amorphous In-Ga-Zn-O (In:Ga:Zn = 2:1:1), O atom (bonded to 1 In and 2 Ga at 1.82 to 2.20 Å), pristine, quenched model 4 by HSE06 on r2SCAN geometries (remark: such values missed their lab check; a learned potential made the glass; the sign means little, as η is near 1) → ¹⁷O quadrupolar coupling constant C_Q 4.81 MHz
an adlayer of atomic Si on Si-terminated IrSi(011) (axes b < a < c), 1.57 nm² cell by RPBE//rev-vdW-DF2 (remark: not checked against measurements; lies above a mixture of thinner and denser layers in rev-vdW-DF2) → adsorbate formation energy averaged over the layer, 5.1 nm⁻², with chemical potentials set by SiH4(g) and H2(g) -0.29 eV
cubic InCu4Ca [No. 216] by r2SCAN+SOC + Boltzmann transport (remark: the same calculation in r2SCAN missed its lab check) → λ_mfp at 295 K, from ρλ/ρ_e-ph 8.12 nm, current-weighted average mean free path of electrons at 295 K 9.25 nm
the aqueous cleavage of the Si-O bond of SiH2(OH)-OSiH3 (a cluster model of hydrogen silsesquioxane) by water, 3 further explicit waters, in pure water, associative path by B3LYP-D4/C-PCM (remark: this method missed its lab check) → Gibbs free energy increase at 25 °C between the two points that define the ωB97M-V barrier 90.9 kJ mol⁻¹
hexagonal CdS (cadmium sulfide) [No. 186], cubic stacking band of 4 layers on (0001), both boundaries taken together by r2SCAN (remark: not checked against measurements) → fault energy per unit area 24.5 mJ/m², unrelaxed fault energy 24.7 mJ/m²
amorphous In-Ga-Zn-O (In:Ga:Zn = 4:1:1), In atom (bonded to 6 O; 3.98 Å from the defect) at an O vacancy (charge +2; the missing O was bonded to 3 In and 1 Zn; nearest metals In at 2.3 Å, In at 2.4 Å, In at 2.4 Å, Zn at 2.7 Å and Ga at 3.6 Å) by HSE06 on r2SCAN geometries (remark: such values missed their lab check, which had only other elements; a learned potential made the glass; includes a lasting rearrangement of the glass) → indium-115 quadrupolar coupling C_Q -226 MHz
SiOCH model surface of methylated a-SiO2 (2.8 Si-CH3/nm², 1.4 OH/nm²), reaction O-H* + SiH(NMe2)3 → O-SiH(NMe2)2* + HNMe2 (SiH(NMe2)3 = tris(dimethylamino)silane), 1.45 nm² surface unit cell by ωB97M-V//r2SCAN+rVV10 (remark: not checked against measurements; one patch of a glass that a learned potential made; the slab may have a lower form) → reaction energy from the separated reactants to the separated products -1.06 eV
single gas-phase pair of neutral Sb and Te atoms, lowest state found, impact parameter b = 0, vs. E_cm by scalar-relativistic LDA (remark: not checked against measurements) → turning-point distance for a collision energy of 1 eV 1.986 Å, turning-point distance for a collision energy of 3 eV 1.918 Å, turning-point distance for a collision energy of 10 eV 1.766 Å, turning-point distance for a collision energy of 30 eV 1.547 Å, turning-point distance for a collision energy of 100 eV 1.257 Å, turning-point distance for a collision energy of 300 eV 1.003 Å
single gas-phase pair of neutral Al and Si atoms, lowest state found, impact parameter b = 0, vs. E_cm by scalar-relativistic PBE0 (remark: not checked against measurements) → turning-point distance for a collision energy of 1000 eV 0.3785 Å, turning-point distance for a collision energy of 3000 eV 0.2321 Å
a-In-Zn-O (cation ratio In:Zn = 1:2), In atom (neighbours O at 2.06, 2.09, 2.10, 2.10 and 2.32 Å; nearest metal Zn at 2.85 Å; 2.62 Å from the defect) at interstitial H (charge 0; as H on metal; nearest metals Zn at 2.2 Å, In at 2.5 Å, In at 2.6 Å, In at 2.9 Å and Zn at 3.0 Å) by r2SCAN (remark: a learned potential made the glass; the structure isn't a minimum in HSE06; this form is never the stable one in HSE06) → N_s↑ − N_s↓ in the atom's PAW sphere -0.003 electrons, atomic p spin population (PAW sphere) -0.003 electrons, on-site d spin population (PAW sphere) 0.001 electrons
amorphous InGaZnO4 with a low mass density of 4.75 g cm⁻³, H atom (neighbours Zn at 1.74 Å (which has 3 O); nearest O at 2.33 and 2.54 Å) with the most spin in its sphere at interstitial H (charge 0; as H on metal; nearest metals Zn at 1.7 Å, In at 2.6 Å, In at 2.8 Å, In at 3.0 Å and Ga at 3.2 Å) by r2SCAN (remark: a learned potential made the glass; the structure isn't a minimum in HSE06; this form is never the stable one in HSE06) → N_s↑ − N_s↓ in the atom's PAW sphere 0.262 electrons
SiHCl2(a) → SiHCl(a) + Cl(a) on the Si-terminated (10-12) face of TaSi2 by rev-vdW-DF2 (remark: not checked against measurements) → reaction energy for separately adsorbed reactants and products -0.55 eV
hexagonal Ti (titanium) [No. 194], [0001] tensile deformation with full transverse and shear relaxation by r2SCAN (remark: in r2SCAN the structure is unstable, or nearly so, even before it's strained) → smallest titanium–titanium separation at maximum stress between atoms that were neighbours at zero strain 2.7 Å, max. Ti-Ti interatomic distance at max. stress (zero-strain neighbor list) 3.65 Å
hexagonal TiB2 (titanium diboride) [No. 191], substitutional Ni impurity at the B site (Ni(B)), element-rich limits at μ_i = μ_i(pure element) or where a vacancy formation energy reaches zero, other compounds neglected by optB86b-vdW on r2SCAN geometries (remark: not checked against measurements; may not be converged with the cell's size) → Ni impurity formation energy in the Ti-rich limit, referenced to bulk Ni 1.36 eV, Ni impurity formation energy in the B-rich limit, referenced to bulk Ni 3.01 eV
bare (0001)-oriented cobalt surface, ordered monolayer of the amine C12H27N (R-NH2 → RNH2*, R = dodecyl) by BEEF-vdW on rev-vdW-DF2 geometries (remark: not checked against measurements; a small difference, which magnifies errors) → ΔE per added molecule (3.81 → 4.76 molecules/nm², ΔE < 0 favorable) -2.0 eV, ΔE per added molecule (4.76 → 5.44 molecules/nm², ΔE < 0 favorable) -0.3 eV
bare α-Al2O3(0001), C atom (bonded to 3 H and C; C-C 1.52 Å; one of 3 alike) of intact adsorbed W(NtBu)2(NMe2)2, coverage 0.73 per nm² by PBEsol ΔSCF on r2SCAN+rVV10 geometries (remark: not checked against measurements) → core-level C 1s binding-energy shift (relative to C bonded to 3 H and C in gaseous W(NtBu)2(NMe2)2) 0.27 eV
polar orthorhombic (Pca2_1) HfO2, Ce on 6.25% of cation sites, dopants filling adjacent cation planes in turn, planes normal to the polar phase's c axis, unstressed Hf30Ce2O64 supercell, single-domain, long axis labelled 1, positive 3 along the polarization relative to the fluorite parent phase by PBEsol (remark: not checked against measurements) → stiffness coefficient C11 377 GPa, stiffness coefficient C22 391 GPa, stiffness coefficient C33 379 GPa, stiffness coefficient C23 133 GPa, stiffness coefficient C13 118 GPa, stiffness coefficient C12 153 GPa
the reaction SiH3Cl* → SiH2Cl* + H* on Si-terminated MnP-type RhSi(011) (axes b < a < c) by rev-vdW-DF2 (remark: not checked against measurements) → reaction energy for separately adsorbed reactants and products -1.09 eV
MoCp2 adsorbed on Mo(110) by RPBE//rev-vdW-DF2 (remark: the same calculation in rev-vdW-DF2 missed its lab check) → formation energy relative to Mo(s), CH4(g) and H2(g) 11.62 eV
gas-phase dissociative electron attachment e⁻ + dmbd → CH3C(CH2)CCH2⁻ + CH3, parent molecule: 2,3-dimethyl-1,3-butadiene by B2GP-PLYP-D3(BJ)//ωB97X-D3(BJ) (remark: not checked against measurements) → 0 K thermochemical threshold energy 3.04 eV
dissociation step CCHCHC(ad) → CHCHC(ad) + C(ad) on a C54-TiSi2(131) slab terminated by Si and Ti atoms (lattice constants a < b < c) by r2SCAN+rVV10//rev-vdW-DF2 (remark: the same calculation in rev-vdW-DF2 missed its lab check; the saddle has no imaginary mode on a rigid slab; the barrier may be too low, as DFT didn't follow the whole path) → reaction barrier measured from the adsorbed reactant 1.67 eV
the first transition state in the aqueous oxidation of the Si-Ge bond of SiH2F-GeH3 (a cluster model of SiGe) by peracetic acid, 3 further explicit waters, etchant at 1 mol/L, multistep oxidation; at this point: Si-O forms and H transfer by B3LYP-D4/C-PCM → interatomic distance r(Si-Ge) for the bond to the departing group 2.403 Å, abs(ν_imag) 362 cm^-1, length of the partially formed Si-O bond 2.072 Å, angle θ between the incipient bond and the bond to the leaving group (LG) 82 degrees
rock-salt ZrN(001) / hcp Ru(0001) junction, from bottom to top, interface supercell of 3:5 surface cells, strain no more than 1.1%, close-packed rows 14° off those of the crystal before by r2SCAN (remark: this method missed its lab check; an idealized interface) → Ru-on-ZrN work of adhesion 2.49 J/m2
process e⁻ + W(NO) → W⁻ + NO (DEA, gas phase) by PBE0-D3(BJ)//ωB97X-D3(BJ) (remark: not checked against measurements; a ground state's spin is unsure) → 0 K thermochemical threshold energy 2.31 eV